First-principles data

Within ωB97M-V/SMD//B3LYP-D4, the first intermediate in the aqueous cleavage of the Si-O bond of Si(NH2)2(OH)-OSiH3 (a cluster model of silicon oxynitride) by HO2⁻ (keeping its O-O bond) (3 further explicit waters, etchant at 1 mol/L, associative path; at this point: adduct) is found to have a Si-O Wiberg bond order (bond to the leaving group) of 0.49, an intrinsic atomic orbital charge on the central Si of 1.79 e and an intrinsic atomic orbital charge on the leaving O of -1.02 e.

the first transition state in water of acid Si-O bond hydrolysis in SiF₃-OSiH₃, cluster model of SiO₂, with H₃O⁺ (4 further explicit waters, etchant at 1 mol/L, associative path; at this point: Si-O forms) was studied in ωB97M-V/SMD//B3LYP-D4, where its Si-O Wiberg bond order (bond to the leaving group) equals 0.75, its intrinsic atomic orbital charge on the central Si equals 2.07 e, its intrinsic atomic orbital charge on the leaving O equals -1.02 e and its Si-O Wiberg bond order (forming bond) equals 0.24.

Within ωB97M-V/SMD//B3LYP-D4, the third transition state in the aqueous cleavage of the Si-O bond of Si(OSiH3)2F-OSiH3 (a cluster model of SiO2) by water (helped by F⁻) (3 further explicit waters, etchant at 1 mol/L, associative path; at this point: 2 H transfers) is found to have a Si-O Wiberg bond order (bond to the leaving group) of 0.68, an intrinsic atomic orbital charge on the central Si of 1.90 e and an intrinsic atomic orbital charge on the leaving O of -1.02 e.

Within ωB97M-V/SMD//B3LYP-D4, the aqueous Si–O cleavage intermediate of Si(OSiH₃)(OH)₂-OSiH₃ (cluster model for SiO₂) with OH⁻ as the attacking species (2 further explicit waters, etchant at 1 mol/L, associative path; at this point: adduct) is found to have a Si-O Wiberg bond order (bond to the leaving group) of 0.54, an intrinsic atomic orbital charge on the central Si of 1.85 e and an intrinsic atomic orbital charge on the leaving O of -1.05 e.

Within ωB97M-V/SMD//B3LYP-D4, TS2 (Si(OH)₂F-OSi(OH)₃ + H₃PO₄, Si–O cleavage, SiO₂ cluster model, aq.) (2 further explicit waters, etchant at 1 mol/L, associative path; at this point: Si-O breaks and H transfer) is found to have a Si-O Wiberg bond order (bond to the leaving group) of 0.40, an intrinsic atomic orbital charge on the central Si of 1.93 e and an intrinsic atomic orbital charge on the leaving O of -0.92 e.

the third intermediate in the aqueous cleavage of the Si-O bond of Si(OSiH3)(OH)2-OH (a cluster model of SiO2) by two HF (3 further explicit waters, etchant at 1 mol/L, its parts already together, associative path; at this point: adduct) was studied in ωB97M-V/SMD//B3LYP-D4, where its Si-O Wiberg bond order (bond to the leaving group) equals 0.42, its intrinsic atomic orbital charge on the central Si equals 1.93 e, its intrinsic atomic orbital charge on the leaving O equals -0.72 e and its Si-F Wiberg bond order (new bond) equals 0.50.

the intermediate in the aqueous cleavage of the Si-O bond of Si(OH)₂F-OSiH₃ (a cluster model of SiO₂) by water (no further explicit waters, etchant at 1 mol/L, associative path; at this point: adduct) was studied in ωB97M-V/SMD//B3LYP-D4, where its Si-O Wiberg bond order (bond to the leaving group) equals 0.69, its intrinsic atomic orbital charge on the central Si equals 1.94 e and its intrinsic atomic orbital charge on the leaving O equals -1.03 e.

intermediate IM2 in the Si-O bond-breaking reaction of HF₂⁻(aq) with the SiO₂ model cluster SiF₃-OSi(OH)₃ (4 further explicit waters, etchant at 1 mol/L, associative path; at this point: adduct) was studied in ωB97M-V/SMD//B3LYP-D4, where its Si-O Wiberg bond order (bond to the leaving group) equals 0.55, its intrinsic atomic orbital charge on the central Si equals 1.98 e and its intrinsic atomic orbital charge on the leaving O equals -1.04 e.

the second intermediate in the aqueous cleavage of the Si-O bond of Si(OSiH3)2Cl-OSiH3 (a cluster model of SiO2) by water (helped by H3PO4) (3 further explicit waters, etchant at 1 mol/L, associative path; at this point: adduct) was studied in ωB97M-V/SMD//B3LYP-D4, where its Si-O Wiberg bond order (bond to the leaving group) equals 0.41 and its intrinsic atomic orbital charge on the leaving O equals -0.84 e.

the first intermediate in the aqueous cleavage of the Si-O bond of Si(OH)3-OSi(CH3)3 (a cluster model of a silylated oxide or low-k film) by H3PO4 (3 further explicit waters, etchant at 1 mol/L, associative path; at this point: adduct) was studied in ωB97M-V/SMD//B3LYP-D4, where its Si-O Wiberg bond order (bond to the leaving group) equals 0.71, its intrinsic atomic orbital charge on the central Si equals 1.88 e and its intrinsic atomic orbital charge on the leaving O equals -1.01 e.

the second intermediate in the aqueous cleavage of the Si-O bond of Si(OH)2-O in the ring Si(OH)2O(SiH2O)4 (a cluster model of SiO2) by HF with HCl (3 further explicit waters, etchant at 1 mol/L, its parts already together, associative path; at this point: adduct) was studied in ωB97M-V/SMD//B3LYP-D4, where its Si-O Wiberg bond order (bond to the leaving group) equals 0.38, its intrinsic atomic orbital charge on the central Si equals 1.93 e, its intrinsic atomic orbital charge on the leaving O equals -0.85 e and its Si-F Wiberg bond order (new bond) equals 0.53.

Within ωB97M-V/SMD//B3LYP-D4, the second transition state in the aqueous cleavage of the Si-O bond of Si(OH)2-O in the ring Si(OH)2O(SiH2O)3 (a cluster model of SiO2) by F⁻ with NH4⁺ (3 further explicit waters, etchant at 1 mol/L, its parts already together, associative path; at this point: Si-O breaks) is found to have a Si-O Wiberg bond order (bond to the leaving group) of 0.22, an intrinsic atomic orbital charge on the central Si of 1.94 e and an intrinsic atomic orbital charge on the leaving O of -1.04 e.

the fifth intermediate in the aqueous cleavage of the Si-O bond of SiF3-OAl(OH)3⁻ (a cluster model of a silicate of Al) by OH⁻ (3 further explicit waters, etchant at 1 mol/L, associative path; at this point: adduct) was studied in ωB97M-V/SMD//B3LYP-D4 (remark: continuum solvation is poor at so high a charge), where its Si-O Wiberg bond order (bond to the leaving group) equals 0.38, its intrinsic atomic orbital charge on the central Si equals 1.94 e and its intrinsic atomic orbital charge on the leaving O equals -0.86 e.

Within ωB97M-V/SMD//B3LYP-D4, the second transition state in the aqueous cleavage of the Si-O bond of Si(OH)2-O in the ring Si(OH)2O(SiH2O)4 (a cluster model of SiO2) by water (helped by NH3) (3 further explicit waters, etchant at 1 mol/L, associative path; at this point: Si-O breaks) is found to have a Si-O Wiberg bond order (bond to the leaving group) of 0.23, an intrinsic atomic orbital charge on the central Si of 1.88 e and an intrinsic atomic orbital charge on the leaving O of -1.04 e.

Within ωB97M-V/SMD//B3LYP-D4, the first intermediate in the aqueous cleavage of the Si-O bond of Si(NH2)(OH)2-OSiH3 (a cluster model of silicon oxynitride) by H3PO4 with H3O⁺ (3 further explicit waters, etchant at 1 mol/L, its parts already together, associative path; at this point: adduct) is found to have a Si-O Wiberg bond order (bond to the leaving group) of 0.65, an intrinsic atomic orbital charge on the central Si of 1.87 e and an intrinsic atomic orbital charge on the leaving O of -1.00 e.

Within ωB97M-V/SMD//B3LYP-D4, the first transition state in the aqueous cleavage of the Si-O bond of SiH(GeH3)2-OH (a cluster model of SiGe) by HF with H3O⁺ (3 further explicit waters, etchant at 1 mol/L, its parts already together, associative path; at this point: Si-F forms and 3 H transfers) is found to have a Si-O Wiberg bond order (bond to the leaving group) of 0.52, an intrinsic atomic orbital charge on the central Si of 0.68 e, an intrinsic atomic orbital charge on the leaving O of -0.73 e and a Si-F Wiberg bond order (forming bond) of 0.14.